First-principles data

With CCSD(T)//ωB97X-D3(BJ), we obtain for gaseous AlMe2(NHMe) (name: dimethyl(methylamido)aluminium) (remark: not checked against measurements) an adiabatic ionization energy of 8.33 eV.

With scalar-relativistic LDA, we obtain for an isolated pair of neutral Al and Cd atoms (lowest electronic state found, relative to the separate atoms) (remark: not checked against measurements) an interaction energy (0.2 Å apart) of 11122.0 eV, an interaction energy (0.25 Å apart) of 6830.5 eV, an interaction energy (0.3 Å apart) of 4513.9 eV, an interaction energy (0.35 Å apart) of 3146.5 eV, an interaction energy (0.4 Å apart) of 2232.4 eV and an interaction energy (0.45 Å apart) of 1601.4 eV.